Computed values

Formula  Space group  System  Theory  Remark  E_int − E_min, with E_int for the true interstitial and E_min for the lowest-energy form, on a host site [eV]
titanium carbide  Fm3̄m  Ta hopping between interstitial positions  optB86b-vdW on r2SCAN geometries  not checked against measurements  2.80